DFT results

α-cristobalite SiO2(101) with 4.9 single silanols per nm², band of the O-H stretch of OH bonded to Si (one mode per cell) at the reacting site after the step O-HfCl3* + HCOOH → O-HfCl2(O2CH)* + HCl (earlier: HfCl4 binds at O-H and loses Cl as HCl), 1.6 nm² cell; DFT (PBEsol) (remark: such values missed their lab check in r2SCAN+rVV10; another conformer than in r2SCAN+rVV10; the product may have lower forms); harmonic wavenumber: 3633 cm-1